DFT results

r2SCAN-L run on Nb2VC (P6_3/mmc, No. 194) finished: E_f = -0.26 eV atom⁻¹
PBEsol run on Sr2AgO2Cl (R-3m, No. 166) finished: mean atomic volume = 21.7 Å^3/atom
LDA run on Pd3Au (Cmmm) finished: mean atomic volume = 14.8 Å^3/atom
r2SCAN+D3(BJ) run on RbF5 (I4_1/amd, No. 141), fixed KF5 cell finished: electron effective mass m* = 0.43 m0